{"formula": "ordered Sr₀.₅Ca₀.₅GeO₃", "sg": "P4/mmm, #123", "case": "superlattice with 1/1 periodicity", "xc": "rigid-ion Morse (force field)", "B0 [GPa]": 207}
{"formula": "Pt4CoNi", "sg": "P4/mmm", "case": "1 + 1 superlattice", "xc": "EAM (force field)", "B0 [GPa]": 244}
{"formula": "AgAuCu4", "sg": "Amm2", "case": "1 + 1 superlattice", "xc": "MACE-MPA-0 (machine-learned potential)", "B0 [GPa]": 122}
{"formula": "GaAuCu₂Se₂S₂", "sg": "Fmm2, #42", "case": "superlattice with 1/1 periodicity", "xc": "MACE-MPA-0 (machine-learned potential)", "B0 [GPa]": 64}